| crystal | space group | theory | reflectance (450 nm) [%] | reflectance (550 nm) [%] | reflectance (633 nm) [%] | reflectance (650 nm) [%] |
|---|---|---|---|---|---|---|
| AgBiSn₂Te₄ | P2/m, monoclinic | r2SCAN+rVV10 | 66 | 61 | 66 | 67 |
| CaCo₂Ga | R3̄m, rhombohedral | r2SCAN | 46 | 49 | 50 | 53 |